Calculated properties

Q: What does DFT-LDA give for an Ag_{Hf}× center (next to 9 Ag and 1 Pd) in tetragonal intermetallic Hf₂PdAg₃ (#99) (24-atom cell, chemical potentials of the pure elements) (remark: doubtful: it includes the strain energy of another functional's geometry)?
A: The defect formation enthalpy ΔH_f is 0.95 eV.